Simulation summary

## WGeSi [I4mm]
PET-OMAD-S (machine-learned potential) results
mean atomic volume: 14.1 Å³/atom

## Na2HgO2, (110) film, about 7 Å thick
PBE+D3(BJ) results
ionization potential: 4.78 eV

## 4Hb-TaSe₂ [P6₃/mmc]
DFT-r2SCAN results
DOS within ~0.4 eV of EF: 0.514 states/eV per atom

## SnHf₄GeSi₂O₁₆ [P4̄m2], neutral V_O defect (site 1 of 4), 24-site supercell, all Δμ = 0 relative to the elemental phases
DFT-PBE results
remark: doubtful
formation energy: 5.54 eV